DFT results

r²SCAN gives Ca3BeTiN4 (C2) an E_form of -1.3 eV per atom.
r²SCAN predicts that NaSmB4O8 (P21212) has an E_form of -2.8 eV per atom.